## FeGeO3 clinopyroxene (C2/c)
Meep, on r2SCAN+U with the gap of HSE06 results
WGP extinction ratio at 248 nm: 5.3 dB
transmittance of the wire-grid polariser at a wavelength of 248 nm: 80 %

## ThAsSe (P4/nmm)
Meep, on r2SCAN+rVV10 results
WGP extinction ratio at 248 nm: 36.6 dB
transmittance of the wire-grid polariser at a wavelength of 248 nm: 44 %

## CuMgVO4 (Cmcm, #63), gap: G0W0, wavelength: 248, period: 100, width: 30, height: 150
Meep, on r2SCAN with the gap of G0W0 from r2SCAN results
WGP extinction ratio at 248 nm: 8.1 dB
transmittance of the wire-grid polariser at a wavelength of 248 nm: 61 %

## hcp palladium (P63/mmc, #194)
Meep, on r2SCAN results
WGP extinction ratio at 248 nm: 18.9 dB
transmittance of the wire-grid polariser at a wavelength of 248 nm: 44 %